Simulation summary

a monoclinic CaNb2O6(10-1) slab in C2/m (O-terminated, with O and NbO beneath) was studied in DFT (r2SCAN), where its energy of occupied surface states above the valence band maximum equals 0.60 eV and its mean in-plane tensile surface stress equals 1.8 N/m.

an orthorhombic CuSScSrTe2(001) slab in Cmcm (terminated by a half layer of SrCuS, with Te beneath) was studied in DFT (r2SCAN), where its energy of occupied surface states above the valence band maximum equals 0.13 eV and its mean in-plane tensile surface stress equals 0.2 N/m.